Calculated properties

Compound & Symmetry & Case & Functional & Result \\
\hline
trigonal WVSi$_2$C$_4$ & #156 & at the lattice parameters of HfWSi$_2$C$_4$ & DFT-PBEsol & average DOS within approximately ±0.2 eV of the Fermi level 0.401 states/eV per atom \\
tetragonal AlInScHf & #139 & - & hybrid DFT (HSE06) & average DOS within approximately ±0.2 eV of the Fermi level 0.693 states/eV per atom; G$_{VRH}$ 46.23 GPa; Hill Young's modulus E$_H$ 118.6 GPa; C$_{11}$ 157.2 GPa; C$_{12}$ 39.49 GPa; C$_{13}$ 71.10 GPa \\
trigonal Zn$_2$Cu$_2$MgSr & #164 & - & HSE03 & average DOS within approximately ±0.2 eV of the Fermi level 0.388 states/eV per atom \\
orthorhombic NiRhWV & #47 & at the lattice parameters of VWRhPt & HSE12 & average DOS within approximately ±0.2 eV of the Fermi level 0.433 states/eV per atom; spin polarization near the Fermi level -9.62 %; maximum site-projected spin moment 1.739 μB \\
tetragonal SnCuZr$_2$ & #123 & - & LAK & average DOS within approximately ±0.2 eV of the Fermi level 0.786 states/eV per atom; mean Fermi speed 3.465 10⁵ m/s \\
rhombohedral AlGa$_2$Y$_4$ & #166 & - & DFT (r2SCAN) & average DOS within approximately ±0.2 eV of the Fermi level 0.850 states/eV per atom \\
ZrNiGe & P4/nmm & - & DFT-PBEsol & average DOS within approximately ±0.2 eV of the Fermi level 0.519 states/eV per atom; G$_{VRH}$ 84.31 GPa; Hill Young's modulus E$_H$ 215.0 GPa; C$_{11}$ 248.1 GPa; C$_{12}$ 97.85 GPa; C$_{13}$ 114.4 GPa \\
V2Te & P4/nmm & on the lattice of Ta2Te & HSE06+D3(BJ) & average DOS within approximately ±0.2 eV of the Fermi level 0.420 states/eV per atom \\